| compound | system | method | remark | d_min(C–H) [Å] | maximum C–H bond length [Å] | bond distance R(C–N) [Å] |
|---|---|---|---|---|---|---|
| low-cristobalite SiO2 (101) facet terminated by single silanols at 4.9/nm² | C atom (in C4H13MoN2; bonded to 3 H and N; 1.8 Å above the adsorbate-free surface's top heavy atom; one of 2 alike) of the adsorbed product of the step O-Mo(NMe2)3* → O-MoH(NMe2)2* + MeN=CH2 (earlier: Mo(NMe2)4 binds at O-H and loses NMe2 as HNMe2), surface coverage 0.61 nm⁻² | r²SCAN+rVV10 | not fully relaxed in its magnetic state; the product may have lower forms | 1.09 | 1.10 | 1.46 |